Simulation summary

According to r²SCAN+rVV10, a shorted capacitor of tetragonal (P4mm) BaTiO3 (001) between Al(001) electrodes (16 cation planes thick, ending in TiO2 below and BaO above, fcc Al strained to fit the film, started as one domain, polarized away from the top interface, planes counted from the interface that the polarization points away from) (remark: not checked against measurements; an electrode reconstructed) has a layer-resolved out-of-plane cation–anion polar shift (cation layer 13) of 0.02 Å, a layer-resolved out-of-plane cation–anion polar shift (cation layer 14) of -0.02 Å, a layer-resolved out-of-plane cation–anion polar shift (cation layer 15) of -0.04 Å and a layer-resolved out-of-plane cation–anion polar shift (cation layer 16) of -0.13 Å.

At the r²SCAN+rVV10 level, a shorted KNbO3-based FeCAP (P4mm phase, (001) orientation) with V(001) electrodes (17 cation planes thick, ending in KO, bcc V strained to fit the film, started as one domain, polarity named as it started, planes counted from the interface that the polarization points away from) (remark: not checked against measurements; the electrode is strained by up to 5.8%; the film split into two opposed domains, so its polarization and field are only means) shows a layer-resolved out-of-plane cation–anion polar shift (cation layer 13) of -0.07 Å, a layer-resolved out-of-plane cation–anion polar shift (cation layer 14) of -0.14 Å, a layer-resolved out-of-plane cation–anion polar shift (cation layer 15) of -0.12 Å, a layer-resolved out-of-plane cation–anion polar shift (cation layer 16) of -0.16 Å and a layer-resolved out-of-plane cation–anion polar shift (cation layer 17) of -0.42 Å.